Relaxed structures from a DFT study of SiN(CH2CH(CH3)(O))(CH3)2 adsorbed on Ni(111)

They can include metastable forms and reference structures, such as a clean host or a free molecule. Learned potentials proposed many of the starting structures, and made any amorphous part.

A slab (C5H12NNi64OSi, net moment 38.2 μB), relaxed in rev-vdW-DF2 with the first 32 atoms held:
84
Lattice="9.8909 0 0 -4.9455 8.5658 0 0 0 25" pbc="T T F"
Ni 0 0 6
Ni 2.473 0 6
Ni 4.946 0 6
Ni 7.418 0 6
Ni -1.236 2.141 6
Ni 1.236 2.141 6
Ni 3.709 2.141 6
Ni 6.182 2.141 6
Ni -2.473 4.283 6
Ni 0 4.283 6
Ni 2.473 4.283 6
Ni 4.946 4.283 6
Ni -3.709 6.424 6
Ni -1.236 6.424 6
Ni 1.236 6.424 6
Ni 3.709 6.424 6
Ni 0 1.428 8.019
Ni 2.473 1.428 8.019
Ni 4.946 1.428 8.019
Ni 7.418 1.428 8.019
Ni -1.236 3.569 8.019
Ni 1.236 3.569 8.019
Ni 3.709 3.569 8.019
Ni 6.182 3.569 8.019
Ni -2.473 5.71 8.019
Ni 0 5.71 8.019
Ni 2.473 5.71 8.019
Ni 4.946 5.71 8.019
Ni -3.709 7.852 8.019
Ni -1.236 7.852 8.019
Ni 1.236 7.852 8.019
Ni 3.709 7.852 8.019
Ni 6.186 0.72 10.033
Ni 0.007 2.847 10.04
Ni 2.478 2.846 10.03
Ni 4.942 2.848 10.03
Ni -1.234 4.978 10.028
Ni 3.716 4.997 10.029
Ni -2.474 7.125 10.018
Ni 2.479 7.143 10.021
Ni 4.933 7.15 9.999
Ni 0.027 7.153 9.989
Ni 1.25 0.689 10.05
Ni 3.701 0.691 10.06
Ni 8.662 0.739 10.067
Ni 7.425 2.865 10.054
Ni 1.223 4.985 10.063
Ni 6.205 4.974 10.057
Ni -1.078 6.414 11.939
Ni 4.979 0.001 12.043
Ni 1.284 2.097 12.015
Ni 3.712 2.116 12.047
Ni 6.153 2.138 12.021
Ni 4.904 4.245 12.037
Ni 2.493 4.261 12.034
Ni 1.286 6.43 12.033
Ni 3.662 6.42 12.032
Ni 6.009 6.385 11.989
Ni 2.469 8.563 12.036
Ni 4.927 8.556 12.033
Ni 8.651 2.103 12.094
Ni 0.081 4.275 12.093
Ni -2.527 4.376 12.172
Ni -2.463 8.534 12.155
O -1.216 3.578 13.428
Si -2.454 6.725 13.512
H -0.061 1.716 14.852
C -1.173 3.559 14.853
H -0.185 5.471 14.921
H 0.959 3.167 14.992
H 6.136 4.498 15.016
H 7.779 3.089 15.203
C 0.009 2.711 15.316
C -1.025 4.969 15.433
N -2.204 5.907 15.362
C 6.411 5.258 15.76
H 5.62 6.02 15.77
H -0.976 7.536 15.931
C -1.918 7.068 16.248
H -2.728 7.804 16.152
H 0.01 2.599 16.412
H -0.777 4.866 16.506
H 6.515 4.807 16.761
H -1.838 6.729 17.294

A slab (C5H12NNi64OSi, net moment 38.2 μB), relaxed in rev-vdW-DF2 with the first 32 atoms held:
84
Lattice="9.8909 0 0 -4.9455 8.5658 0 0 0 25" pbc="T T F"
Ni 0 0 6
Ni 2.473 0 6
Ni 4.946 0 6
Ni 7.418 0 6
Ni -1.236 2.141 6
Ni 1.236 2.141 6
Ni 3.709 2.141 6
Ni 6.182 2.141 6
Ni -2.473 4.283 6
Ni 0 4.283 6
Ni 2.473 4.283 6
Ni 4.946 4.283 6
Ni -3.709 6.424 6
Ni -1.236 6.424 6
Ni 1.236 6.424 6
Ni 3.709 6.424 6
Ni 0 1.428 8.019
Ni 2.473 1.428 8.019
Ni 4.946 1.428 8.019
Ni 7.418 1.428 8.019
Ni -1.236 3.569 8.019
Ni 1.236 3.569 8.019
Ni 3.709 3.569 8.019
Ni 6.182 3.569 8.019
Ni -2.473 5.71 8.019
Ni 0 5.71 8.019
Ni 2.473 5.71 8.019
Ni 4.946 5.71 8.019
Ni -3.709 7.852 8.019
Ni -1.236 7.852 8.019
Ni 1.236 7.852 8.019
Ni 3.709 7.852 8.019
Ni 1.229 0.72 10.03
Ni 3.709 0.712 10.049
Ni 6.165 0.707 10.05
Ni 7.443 2.844 10.026
Ni 2.458 2.858 10.021
Ni 4.975 2.86 9.985
Ni -1.215 4.981 10.027
Ni 3.714 4.988 10.032
Ni 6.199 4.988 10.026
Ni -2.464 7.117 9.997
Ni 2.466 7.143 10.042
Ni 4.954 7.137 10.031
Ni -0.004 7.152 10.048
Ni 8.632 0.697 10.067
Ni 0.029 2.837 10.064
Ni 1.239 5.023 10.067
Ni -1.196 2.142 12.046
Ni 6.212 2.202 11.999
Ni 3.78 2.335 11.953
Ni 0.02 4.247 12.046
Ni -2.445 4.265 12.04
Ni 2.47 4.319 12.036
Ni 4.986 4.324 12.039
Ni -1.272 6.362 12.003
Ni 3.729 6.412 12.013
Ni 6.164 6.366 12.038
Ni -2.602 8.406 11.991
Ni 4.91 8.55 12.033
Ni 7.434 0.038 12.1
Ni 1.217 6.39 12.092
Ni 4.819 0.067 12.153
Ni 1.324 2.094 12.188
O 1.156 7.884 13.408
Si 3.177 1.053 13.505
H 5.969 1.463 14.737
C 1.049 7.88 14.833
H 2.802 6.638 14.977
H 0.34 7.074 15.1
H 3.13 8.373 15.193
H 4.349 3.033 15.343
C 5.502 0.672 15.351
N 4.016 0.942 15.36
C 2.418 7.566 15.427
H -1.632 7.52 15.622
H 2.738 2.536 15.93
C 3.809 2.294 15.951
C -1.679 8.488 16.136
H 2.214 0.229 16.191
H 5.835 0.797 16.398
H 2.355 7.437 16.52
H 4.181 2.305 16.989
H -1.259 8.404 17.152

A slab (C5H12NNi64OSi, net moment 38.2 μB), relaxed in rev-vdW-DF2 with the first 32 atoms held:
84
Lattice="9.8909 0 0 -4.9455 8.5658 0 0 0 25" pbc="T T F"
Ni 0 0 6
Ni 2.473 0 6
Ni 4.946 0 6
Ni 7.418 0 6
Ni -1.236 2.141 6
Ni 1.236 2.141 6
Ni 3.709 2.141 6
Ni 6.182 2.141 6
Ni -2.473 4.283 6
Ni 0 4.283 6
Ni 2.473 4.283 6
Ni 4.946 4.283 6
Ni -3.709 6.424 6
Ni -1.236 6.424 6
Ni 1.236 6.424 6
Ni 3.709 6.424 6
Ni 0 1.428 8.019
Ni 2.473 1.428 8.019
Ni 4.946 1.428 8.019
Ni 7.418 1.428 8.019
Ni -1.236 3.569 8.019
Ni 1.236 3.569 8.019
Ni 3.709 3.569 8.019
Ni 6.182 3.569 8.019
Ni -2.473 5.71 8.019
Ni 0 5.71 8.019
Ni 2.473 5.71 8.019
Ni 4.946 5.71 8.019
Ni -3.709 7.852 8.019
Ni -1.236 7.852 8.019
Ni 1.236 7.852 8.019
Ni 3.709 7.852 8.019
Ni 3.719 0.714 10.032
Ni 8.655 0.682 9.986
Ni 0.02 2.866 10.023
Ni 2.484 2.852 10.041
Ni 7.425 2.864 10.017
Ni 1.233 4.987 10.05
Ni 6.172 4.999 10.009
Ni -2.47 7.133 10.03
Ni 0.003 7.144 10.029
Ni 2.471 7.132 10.03
Ni 4.947 7.13 10.02
Ni 1.24 0.735 10.065
Ni 6.197 0.73 10.057
Ni 4.971 2.854 10.051
Ni -1.208 4.988 10.061
Ni 3.693 4.978 10.065
Ni -1.152 2.025 11.922
Ni 4.965 0.008 12.047
Ni 3.764 2.122 12.023
Ni 4.945 4.301 12.033
Ni -2.515 4.44 12.016
Ni 3.711 6.431 12.03
Ni -3.727 6.464 12.034
Ni -1.226 6.478 12.04
Ni 1.229 6.455 12.016
Ni 2.49 8.541 12.042
Ni 4.962 8.524 12.029
Ni -2.448 8.56 12.037
Ni 1.275 2.079 12.101
Ni 2.503 4.301 12.087
Ni 6.202 2.14 12.15
Ni -0.09 4.294 12.154
O 1.232 3.558 13.441
Si 7.754 2.995 13.525
H -0.119 1.225 14.859
C 1.266 3.582 14.87
H 3.27 4.37 14.88
H -0.439 4.893 15
H 2.011 5.618 15.018
H 1.578 2.577 15.21
C 2.299 4.604 15.34
N -1.228 2.967 15.358
C -0.093 3.954 15.469
H 8.194 0.926 15.616
C -0.808 1.571 15.642
H 7.299 4.418 16.078
H 6.724 2.729 16.179
C 7.596 3.386 16.306
H 2.407 4.583 16.437
H 0.058 4.132 16.549
H -0.332 1.516 16.636
H 7.968 3.321 17.341

A slab (C5H12NNi64OSi, net moment 38.3 μB), relaxed in rev-vdW-DF2 with the first 32 atoms held:
84
Lattice="9.8909 0 0 -4.9455 8.5658 0 0 0 25" pbc="T T F"
Ni 0 0 6
Ni 2.473 0 6
Ni 4.946 0 6
Ni 7.418 0 6
Ni -1.236 2.141 6
Ni 1.236 2.141 6
Ni 3.709 2.141 6
Ni 6.182 2.141 6
Ni -2.473 4.283 6
Ni 0 4.283 6
Ni 2.473 4.283 6
Ni 4.946 4.283 6
Ni -3.709 6.424 6
Ni -1.236 6.424 6
Ni 1.236 6.424 6
Ni 3.709 6.424 6
Ni 0 1.428 8.019
Ni 2.473 1.428 8.019
Ni 4.946 1.428 8.019
Ni 7.418 1.428 8.019
Ni -1.236 3.569 8.019
Ni 1.236 3.569 8.019
Ni 3.709 3.569 8.019
Ni 6.182 3.569 8.019
Ni -2.473 5.71 8.019
Ni 0 5.71 8.019
Ni 2.473 5.71 8.019
Ni 4.946 5.71 8.019
Ni -3.709 7.852 8.019
Ni -1.236 7.852 8.019
Ni 1.236 7.852 8.019
Ni 3.709 7.852 8.019
Ni 1.245 0.712 10.029
Ni 3.722 0.721 10.05
Ni 6.182 0.693 10.002
Ni 0.01 2.855 10.045
Ni 2.491 2.855 10.042
Ni 4.951 2.859 10.016
Ni 7.437 2.858 10.018
Ni -1.225 4.99 10.048
Ni 3.701 4.995 10.02
Ni 6.186 4.995 10.018
Ni -2.468 7.137 10.029
Ni 0.003 7.136 10.035
Ni 2.474 7.131 10.029
Ni 4.943 7.137 10.027
Ni 8.656 0.736 10.068
Ni 1.223 4.978 10.077
Ni 1.288 2.106 12.011
Ni 6.27 2.062 11.955
Ni 2.482 4.293 12.037
Ni 7.359 4.309 12.001
Ni 4.931 4.395 12.042
Ni -1.235 6.441 12.024
Ni 1.236 6.423 12.041
Ni 3.699 6.448 12.033
Ni -3.699 6.457 12.032
Ni 2.488 8.536 12.034
Ni -4.928 8.55 12.028
Ni -2.458 8.55 12.041
Ni -1.201 2.123 12.125
Ni 3.697 2.113 12.112
Ni 0.008 4.281 12.15
Ni 0.02 8.548 12.051
Si 5.152 2.898 13.566
O -0.672 3.211 13.667
H -2.305 4.411 14.174
H 7.696 1.657 14.645
C -1.565 3.719 14.656
H -0.244 5.348 15.143
C 7.55 2.543 15.284
H 5.717 0.649 15.378
N 6.061 2.736 15.402
C -0.752 4.522 15.663
H 6.092 4.835 15.709
C 5.475 1.513 16.012
H 4.383 1.62 16.064
H 0.013 3.876 16.124
C 5.712 3.933 16.205
H 7.927 2.315 16.299
H 4.618 4.009 16.272
H -1.39 4.942 16.457
H 5.889 1.369 17.023
H 6.143 3.845 17.216

A slab (C5H12NNi64OSi, net moment 38.2 μB), relaxed in rev-vdW-DF2 with the first 32 atoms held:
84
Lattice="9.8909 0 0 -4.9455 8.5658 0 0 0 25" pbc="T T F"
Ni 0 0 6
Ni 2.473 0 6
Ni 4.946 0 6
Ni 7.418 0 6
Ni -1.236 2.141 6
Ni 1.236 2.141 6
Ni 3.709 2.141 6
Ni 6.182 2.141 6
Ni -2.473 4.283 6
Ni 0 4.283 6
Ni 2.473 4.283 6
Ni 4.946 4.283 6
Ni -3.709 6.424 6
Ni -1.236 6.424 6
Ni 1.236 6.424 6
Ni 3.709 6.424 6
Ni 0 1.428 8.019
Ni 2.473 1.428 8.019
Ni 4.946 1.428 8.019
Ni 7.418 1.428 8.019
Ni -1.236 3.569 8.019
Ni 1.236 3.569 8.019
Ni 3.709 3.569 8.019
Ni 6.182 3.569 8.019
Ni -2.473 5.71 8.019
Ni 0 5.71 8.019
Ni 2.473 5.71 8.019
Ni 4.946 5.71 8.019
Ni -3.709 7.852 8.019
Ni -1.236 7.852 8.019
Ni 1.236 7.852 8.019
Ni 3.709 7.852 8.019
Ni 1.221 0.715 10.025
Ni 3.743 0.72 9.986
Ni 6.193 0.706 10.03
Ni 8.67 0.706 10.049
Ni 0.002 2.857 10.041
Ni 4.958 2.852 10.021
Ni 1.237 4.994 10.031
Ni 3.716 4.992 10.03
Ni 6.19 4.977 10.009
Ni -2.478 7.133 10.018
Ni 2.471 7.129 10.028
Ni 2.459 2.836 10.066
Ni 7.448 2.841 10.066
Ni -1.243 5.011 10.05
Ni -0.015 7.132 10.056
Ni 4.945 7.158 10.06
Ni 2.543 0.124 11.923
Ni 4.966 0.013 12.04
Ni 6.18 2.13 12.03
Ni 3.746 2.165 12.029
Ni 4.924 4.237 12.036
Ni -0.006 4.327 12.022
Ni 2.47 4.293 12.038
Ni 7.41 4.26 12.033
Ni 6.076 6.293 12.015
Ni 1.227 6.422 12.046
Ni 3.663 6.394 12.038
Ni 2.455 8.534 12.014
Ni 8.629 2.143 12.087
Ni 1.277 2.192 12.101
Ni -1.24 6.431 12.152
Ni 4.992 8.467 12.153
O 0.009 1.413 13.442
Si -2.766 7.355 13.521
C -0.041 1.423 14.871
H 2.694 1.4 14.885
H 8.16 2.761 14.873
H 7.714 1.046 15.007
H 4.616 7.857 14.994
H 0.671 2.194 15.22
C 8.445 1.804 15.334
N -3.214 8.133 15.36
C 0.311 0.058 15.467
H 3.732 0.175 15.642
C 2.73 0.624 15.662
H 6.095 6.218 16.051
H -2.046 6.561 16.17
C -3.05 6.987 16.295
H 8.402 1.905 16.43
H 0.078 0.097 16.547
H 2.53 1.056 16.658
H -3.188 7.33 17.333
